{"compound": "Ca₂PuN₂ (calcium plutonium nitride)", "space_group": "R3̄m, No. 166", "method": "r2SCAN+rVV10", "net magnetic moment [μB/atom]": 0.00}
{"compound": "HfGaAl intermetallic", "space_group": "Imma, No. 74", "method": "r²SCAN", "bulk modulus [GPa]": 128}
{"compound": "Nb₂(PO₄)₃", "space_group": "Pbcn, No. 60", "method": "r²SCAN", "magnetisation [T]": 0.049, "spin polarisation at Fermi level [%]": 100}
{"compound": "Ca2RhPd3Sn4", "space_group": "P-4m2", "method": "r²SCAN", "unscreened plasma energy of free electrons [eV]": 4.45, "least unscreened plasma energy over polarisations [eV]": 2.47, "lowest plasmon [eV]": 12.49, "plasmonic quality −ε1/ε2 at 633 nm": 0.91, "sunlight absorbed by an opaque piece [%]": 35, "daylight through a 10 nm film [%]": 40}
{"compound": "CaV2TeO8", "space_group": "C2/m", "method": "r²SCAN", "electrons per atom (filled shells, O 2p)": 4.9, "band centre from the valence band top (filled shells, O 2p) [eV]": -3.39}
{"compound": "Cs2LiTi3F12", "space_group": "R-3m", "method": "r2SCAN+U", "volume [Å³/atom]": 16.0}
{"compound": "C₁₅H₁₂BrN₃O", "space_group": "P2₁, No. 4", "method": "r2SCAN with spin–orbit coupling", "r2SCAN gap with the coupling [eV]": 2.94}
{"compound": "LiYb₂Cl₅ (lithium ytterbium chloride)", "space_group": "C2/c, No. 15", "method": "r²SCAN", "mean electron effective mass [m_e]": 0.39}